Simulation summary

compound	system	method	remark	isotropic ¹¹⁵In HFCC [MHz]	A_min(¹¹⁵In) (hyperfine principal value of smallest magnitude) [MHz]	¹¹⁵In HFCC (intermediate-magnitude principal component) [MHz]	¹¹⁵In A-tensor principal value (largest by absolute value) [MHz]
low-density amorphous InGaZnO₄ (5.24 g/cm³)	In atom (neighbours O at 2.06, 2.10, 2.13, 2.16 and 2.33 Å; nearest metal Zn at 2.98 Å; 4.39 Å from the defect) at an O vacancy holding one H (charge 0; as H on metal; the missing O was bonded to 1 In, 1 Ga and 1 Zn; nearest metals Ga at 1.7 Å, Zn at 1.9 Å, Zn at 2.9 Å, In at 3.1 Å and In at 3.6 Å)	r²SCAN	not checked against measurements; a learned potential made the glass; it may ionize in a larger cell; this method's Ga and In couplings were 30 to 70% too small in two measured radicals; the isotropic part lacks core polarization	359	355	356	367